First-principles data

PBEsol+SOC gives NpNi₂Si₂ in No. 139 (remark: not the ground state; doubtful) a net magnetization of 0.00 μB/atom. DFT-r2SCAN gives MnNi₇ in No. 123 a net magnetization of 0.51 μB/atom. SOGGA gives Co₂NiCu in No. 11 a net magnetization of 0.93 μB/atom. DFT (LDA) gives ZrVS2Se2 in P-6m2 a net magnetization of 0.11 μB/atom. DFT-r2SCAN predicts that Mn₂Fe₄CoNi₅ in No. 25 has a net magnetization of 1.89 μB/atom. DFT-PBEsol gives CoMn in No. 156 a net magnetization of 0.56 μB/atom. vdW-DF-C09 gives FeMoSe₄Cl in No. 129 a net magnetization of 0.00 μB/atom. In experiments on Mn3Ga (cubic D0_3, Fm-3m), the saturation moment per atom is 0.133 μB (film, 300 K, on V-buffered MgO, possible atomic disorder). DFT-PBEsol predicts that Mn₃Ga in No. 225 (remark: not the ground state) has a net magnetization of 0.72 μB/atom.